First-principles data

r2SCAN predicts that Zr3ScF15 in R-3c (at 600 K) has a frequency below which phonons contribute 50% of κ_L of 74 cm⁻¹ and a frequency below which phonons contribute 90% of κ_L of 249 cm⁻¹.
r2SCAN gives VCaNaO4 in Cmcm a ΔE_hull of 13 meV per atom, an atomisation energy per atom of 5.59 eV atom⁻¹ and a ρ of 3.05 g/cm^3.
HSE06+SOC predicts that Cd2OS in Cm has a S_undoped(900 K) with DOS scattering of -634 μV/K.
r2SCAN+rVV10 predicts that VIn2Te4 in P-3m1 has a largest phonon frequency in the Brillouin zone of 220 cm⁻¹, a highest long-wavelength LO phonon frequency ω_LO of 219 cm⁻¹, a phonon band center of 120 cm⁻¹, an equivalent Debye temperature for the first phonon frequency moment of 229 K, a largest phonon band gap of 13 cm⁻¹ and a zero-point energy of 22.2 meV per atom.
r2SCAN gives Sr3P4O13 in P-1 an ion-clamped dielectric constant of 2.62, a phonon contribution to the static permittivity of 6.91, a refractive index n of 1.62, a Δn of 0.024, a sub-bandgap reflectance of 0.056 and an optical polarizability of 22.6 Å³ per formula unit.
r2SCAN predicts that RuPrBa2O6 in C2/m has a centroid of the Ba-projected phonon DOS of 89 cm⁻¹, a centroid of the Pr-projected phonon DOS of 155 cm⁻¹, a centroid of the Ru-projected phonon DOS of 264 cm⁻¹ and a centroid of the O-projected phonon DOS of 362 cm⁻¹.
r2SCAN gives calcite-type GaBO3 in R-3c (at 600 K) a frequency below which phonons contribute 50% of κ_L of 130 cm⁻¹ and a frequency below which phonons contribute 90% of κ_L of 334 cm⁻¹.
r2SCAN and r2SCAN+rVV10 gives AgBaP in P6_3/mmc a total (electronic + ionic) dielectric constant of 21.0.
r2SCAN gives FeAg2SiS4 in Pc a vibrational free energy at 50 K of 39 meV per atom, a vibrational free energy at 100 K of 34 meV per atom, a vibrational free energy at 200 K of 15 meV per atom, a vibrational free energy at 298 K of -15 meV per atom, a vibrational free energy at 600 K of -145 meV per atom and a vibrational free energy at 1000 K of -377 meV per atom.
r2SCAN+U predicts that Co5SbO8 in C2/c has a vibrational free energy at 50 K of 65 meV per atom, a vibrational free energy at 100 K of 64 meV per atom, a vibrational free energy at 200 K of 56 meV per atom, a vibrational free energy at 298 K of 40 meV per atom, a vibrational free energy at 600 K of -44 meV per atom and a vibrational free energy at 1000 K of -211 meV per atom.
r2SCAN+rVV10 gives ordered Mg0.25Hg0.75Se in I-42m a centroid of the Mg-projected phonon DOS of 245 cm⁻¹, a centroid of the Hg-projected phonon DOS of 57 cm⁻¹ and a centroid of the Se-projected phonon DOS of 143 cm⁻¹.
r2SCAN gives MgTiF6 in R-3 a centroid of the Mg-projected phonon DOS of 338 cm⁻¹, a centroid of the Ti-projected phonon DOS of 375 cm⁻¹ and a centroid of the F-projected phonon DOS of 303 cm⁻¹.
r2SCAN gives AlCdGd3S7 in P6_3 a centroid of the Gd-projected phonon DOS of 95 cm⁻¹, a centroid of the Cd-projected phonon DOS of 107 cm⁻¹, a centroid of the Al-projected phonon DOS of 331 cm⁻¹ and a centroid of the S-projected phonon DOS of 234 cm⁻¹.
r2SCAN gives beta-Zr2O9P2 a hole polaron binding energy (Fröhlich model) of 473 meV and a binding energy E_b of the Frohlich electron polaron of 378 meV.
r2SCAN+SOC predicts that electrons in SrAs2O6 in P63/mcm has a S (300 K, doping 1e+18 cm⁻³) of -400 μV/K, a S (300 K, doping 1e+19 cm⁻³) of -209 μV/K and a S (300 K, doping 1e+20 cm⁻³) of -68 μV/K.
r2SCAN predicts that baddeleyite-type NbON in P21/c (at 300 K) has a grain-interior phonon thermal conductivity parallel to a at 100 nm grain size of 11 W m-1 K-1, a lattice thermal conductivity κ_L of an individual 100 nm crystallite along the b axis of 13 W m-1 K-1 and a lattice thermal conductivity κ_L of an individual 100 nm crystallite along the c axis of 12 W m-1 K-1.
HSE06 predicts that the P 2p3/2 core level of zinc-blende InP in F-43m has a binding energy E_B (E_VBM = 0) of 127.71 eV.
r2SCAN+rVV10 and r2SCAN predicts that ordered MgTe0.75Se0.25 in P-4m2 has a largest thickness-shear coupling k² of 2.4 %, a max. e31,f (clamped film) of 0.19 C/m2 and a largest energy harvesting figure of merit e_31,f²/ε of 0.6 GPa.
HSE06+SOC predicts that holes in the valence band of YLiKF5 in P2_1/c (remark: The holes are so heavy that they may hop rather than move in bands, which the calculation assumes) has a S (900 K, doping 1e+18 cm⁻³) of 861 μV/K, a S (900 K, doping 1e+19 cm⁻³) of 663 μV/K, a S (900 K, doping 1e+20 cm⁻³) of 464 μV/K and a S (900 K, doping 1e+21 cm⁻³) of 265 μV/K.
r2SCAN and HSE06 predicts that Ba3Y2Cu2PtO10 in C2/m has an ion-clamped dielectric constant of 4.33, a phonon contribution to the static permittivity of 10.5, a refractive index n of 2.08, a Δn of 0.154, a sub-bandgap reflectance of 0.123 and an optical polarizability of 32.5 Å³ per formula unit.
r2SCAN+SOC predicts that PbCuEr in P6_3mc (remark: The undoped crystal's own electrons and holes change the coefficient by 10 μV/K or more up to 10²⁰ per cm³ at 300 K, up to 10²¹ at 600 K and up to 10²¹ at 900 K, and the second set's often at heavier doping and lower temperature too. Those values, of which some even have their sign reversed, hang on the overlap, and on giving electrons and holes the same relaxation time. r2SCAN can close a real gap. In the DFT code and without spin-orbit coupling, HSE06 gives these bands no gap) has a Seebeck tensor component S_aa at 300 K without doping of -14 μV/K, a Seebeck tensor component S_aa at 600 K without doping of -26 μV/K, a Seebeck tensor component S_aa at 900 K without doping of -34 μV/K, a Seebeck coefficient along c at zero doping and T = 300 K of -16 μV/K, a Seebeck coefficient along c at zero doping and T = 600 K of -28 μV/K and a Seebeck coefficient along c at zero doping and T = 900 K of -33 μV/K.
r2SCAN+SOC predicts that holes in the valence band of ordered Sr0.2Ca0.8Se in C2/m has a S (900 K, doping 1e+18 cm⁻³) of 641 μV/K, a S (900 K, doping 1e+19 cm⁻³) of 444 μV/K, a S (900 K, doping 1e+20 cm⁻³) of 252 μV/K and a S (900 K, doping 1e+21 cm⁻³) of 99 μV/K.
r2SCAN+U and HSE06 gives VFeO4-IV a total (electronic + ionic) dielectric constant of 37.3.
As measured, NiRbF3 (P63/mmc) has a Debye temperature of 325 K (single crystal, calorimetric, low temperature, lattice part after subtracting calculated spin-wave specific heat, ac calorimetry). r2SCAN+U gives cubic perovskite NiRbF3 a largest phonon frequency in the Brillouin zone of 499 cm⁻¹, a highest long-wavelength LO phonon frequency ω_LO of 469 cm⁻¹, a phonon band center of 228 cm⁻¹, an equivalent Debye temperature for the first phonon frequency moment of 438 K, a largest phonon band gap of 38 cm⁻¹ and a zero-point energy of 42.4 meV per atom.